Calculated properties

V contact on SiGe(110) / r2SCAN with HSE06 band edges / n-type SBH 0.61 eV / p-type SBH 0.42 eV
amorphous HfSiO4–crystalline TaTiC2 interface, with 7 interfacial O atoms per nm² / r2SCAN with HSE06 band edges (remark: a learned potential made the glass; doubtful) / p-type SBH 4.598 eV
α-Ta(110)/C-type Dy2O3(110) contact / r2SCAN+rVV10 with HSE06 band edges (remark: this method failed a lab check: a barrier's change between two metals on one substrate; 4f levels left out) / n-type SBH 1.16 eV / p-type SBH 4.34 eV
amorphous Al2O3–crystalline HfMoN2 interface / DFT (r2SCAN) (remark: a learned potential made the glass; this method failed its lab check) / effective metal work function 3.382 eV
Pnma LaInO3(100) on Fd-3m Co3O4(110) / r2SCAN+rVV10 with HSE06 band edges / valence band lineup (film measured from the substrate) -1.17 eV / conduction band lineup (film measured from the substrate) -0.03 eV
film of Cr(110) on KBr(110) / r2SCAN+rVV10 with HSE06 band edges / n-type SBH 1.68 eV
WZr on amorphous SiO2 / r2SCAN with HSE06 band edges (remark: a learned potential made the glass; doubtful) / p-type SBH 5.509 eV
rutile IrO2(101) on a monoclinic MgV2O6(001) substrate / r2SCAN+rVV10 / d_min (film–substrate) 1.91 Å / interfacial dipole energy 0.78 eV
film of AgMg(110) on Ti2N(111) / r2SCAN+rVV10 / work of separation 2.19 J m⁻² / effective work of adhesion min(W_sep, 2γ_metal) 2.18 J m⁻² / wetting angle θ 0 deg / metal–substrate distance 2.20 Å
Al substituting for Ge or Si at the Si0.5Ge0.5/Si(111) heterointerface, 1.95·10¹⁴ at./cm² / DFT (r2SCAN) (remark: the alloy is an ordered stand-in) / energy change on moving the impurity from the main interface site to a substitutional site in the silicon interior 0.31 eV / E(Si site, 6th atomic layer of Si) − E(main interface site) 0.30 eV / energy difference ΔE (substitutional site in the 3rd Si atomic plane minus main interfacial site) 0.27 eV / energy with respect to the main interfacial site when replacing Si in the first atomic layer of silicon 0.16 eV / impurity energy on the Si sublattice in the first atomic plane of Si0.5Ge0.5, referenced to the principal interfacial site 0.02 eV / relative energy (Ge site in the 2nd atomic layer of Si0.5Ge0.5 vs. main interface site) 0.03 eV
Al(001)/Ge(001) interface with S on the Ge site, 1.55·10¹⁴ at./cm² / hybrid DFT (HSE06) (remark: another sort of site lies lower; an idealized interface; the same calculation in r2SCAN failed its lab check) / energy change on moving the impurity from the main interface site to a substitutional site in the germanium interior 1.74 eV / energy difference ΔE (substitutional site in the 3rd Ge atomic plane minus main interfacial site) 0.95 eV / ΔE (substituting for Ge in Ge atomic layer 2, relative to the main interface site) 0.00 eV / energy with respect to the main interfacial site when replacing Ge in the first atomic layer of germanium 0.02 eV / energy with respect to the main interfacial site when replacing Al in the first atomic layer of aluminum -0.49 eV
interface of AlP with ZnCdS (81.25% Zn) grown on Zn0.8125Cd0.1875S(110) / HSE06 with spin–orbit coupling / valence band lineup (first layer measured from the second layer) 0.642 eV / calculated bandgap of the first layer 2.250 eV / calculated bandgap of the second layer 3.035 eV
amorphous Ta0.9B0.1O2.4–Si interface / dielectric-dependent PBE0 (remark: a learned potential made the glass; this method failed its lab check) / calculated gate dielectric bandgap 5.590 eV
Au(100) contact to single-layer Bi2Te3 / r2SCAN+rVV10 / unrelaxed separation energy per unit area 0.862 J m⁻² / interlayer spacing at the contact 2.537 Å / work function Φ of the contact 5.181 eV / ΔE_vac on adding the sheet -0.686 eV
tetragonal ZnF2(100) on a chalcopyrite CuBS2(103) substrate / r2SCAN+rVV10 / work of separation 0.63 J m⁻² / d_min (film–substrate) 1.43 Å / interfacial dipole energy -0.39 eV
amorphous Al2O3–V interface / DFT (r2SCAN) (remark: a learned potential made the glass) / work function of the separated electrode 3.833 eV / unrelaxed interfacial separation energy per unit area 3.112 J m⁻²
tetragonal ZrAl3(001) on a tetragonal AlGaAs2(001) [zincblende (100)] substrate / r2SCAN+rVV10 / d_min (film–substrate) 2.81 Å / interfacial dipole energy -0.51 eV
rutile IrO2(101)/monoclinic Al2O3(100) contact / r2SCAN+rVV10 with HSE06 band edges (remark: this method failed a lab check: a barrier's change between two metals on one substrate) / n-type SBH 3.46 eV / p-type SBH 3.18 eV
amorphous Hf0.5La0.5O1.5N0.17–4H-SiC interface / dielectric-dependent PBE0 (remark: a learned potential made the glass) / calculated gate dielectric bandgap 4.925 eV
tetragonal LaCuOS(001) on a cubic ScPtSb(100) substrate / r2SCAN+rVV10 / work of separation 1.44 J m⁻² / d_min (film–substrate) 2.37 Å / interfacial dipole energy -0.12 eV
cubic Nb3Al2C(110) on a cubic HfO2(110) substrate / r2SCAN+rVV10 (remark: this method failed a lab check: work of separation) / work of separation 2.20 J m⁻²
rhombohedral PdCoO2(0001) on a tetragonal CdAs2(110) substrate / r2SCAN+rVV10 (remark: this method failed a lab check: work of separation) / work of separation 3.25 J m⁻²
RhGa contact on diamond(111) / DFT (r2SCAN) / interface energy per unit area 3.67 J m⁻²
vertical PtSe2/Sb2Te3 heterostructure of monolayers / r2SCAN+rVV10 / areal binding energy 15.54 meV/Å² / d_int 3.45 Å / interface dipole potential step 0.138 eV